Computed values

Crystal; Symmetry; System; Method; Remark; Result
Zr3Mn2Zn; P4/mmm; -; PBEsol; -; V/N 16.4 A^3/atom
RbAlSbH; R3m; -; PBEsol; -; "shear modulus (VRH average) 17.00 GPa; Young's modulus (Voigt–Reuss–Hill average) 42.28 GPa; C11 62.58 GPa; C12 23.66 GPa; C13 10.31 GPa"
Y2CuGa; Fm-3m; (110) surface, 7.4 Å thick film; r2SCAN+SOC; -; workfunction 3.68 eV
La2Y2Sb3Bi; I4/mmm; -; r2SCAN; -; energy of mixing ΔE_mix (reference states: La4Sb3Bi and Y4Sb3Bi, both in space group I4/mmm) 36.87 meV per atom
Fe3In; P6_3/mmc; (0001) surface, 8.4 Å thick film; r2SCAN; -; "nearest-neighbor distance averaged over all atoms 2.555 Å; z_max − z_min of the slab's atomic positions 7.198 Å; smallest interatomic separation 2.481 Å"
FeZn; P4/mmm; (110) surface, 8.9 Å thick film; HSE06; doubtful: the cells may be in different spin or electronic states, so their differences needn't come from the stated change; workfunction 4.14 eV
Ca2Ti3O8; C2/m; indium on the calcium site, 1 of 8 replaced; HSE06; -; "calculated widest band gap in the vicinity of the Fermi level 4.322 eV; calculated energy separation between the highest filled and lowest empty states 0.000 eV"
famatinite-type Cu3SbSe4; -; tin on the copper site (site 2 of 2), 1 of 12 replaced; PET-MAD-S 1.6 (machine-learned potential); -; substitution energy 0.71 eV